polar orthorhombic (Pca21) HfO2 with La on 12.5% of the cation sites and compensating vacancies on 3.12% of the O sites, with the dopants clustered on neighbouring sites, stress-free, Hf28La4O62 cell, single domain, axis 1 the long one and 3 along the polarization as counted from fluorite by r2SCAN+rVV10 (remark: the polar phase is strongly distorted; functionals disagree widely) -> clamped-ion contribution to the piezoelectric constant e33 0.51 C/m2, internal-strain contribution to the piezoelectric constant e33 -1.51 C/m2
La-substituted wurtzite AlN (8.33% cation-site substitution), (0001) film at -2% biaxial strain, one quasi-random Al44La4N48 cell, single domain by r2SCAN+rVV10 -> clamped-ion contribution to the piezoelectric constant e33 -0.64 C/m2, internal-strain contribution to the piezoelectric constant e33 1.80 C/m2, unrelaxed-ion elastic constant C33 463 GPa